| Crystal | Symmetry | Functional | Cu quadrupolar coupling magnitude [MHz] | Highest nuclear quadrupole resonance frequency of copper [MHz] |
|---|---|---|---|---|
| Sr2CuGa7 | P-4m2 | r²SCAN | 11.4 | 5.69 |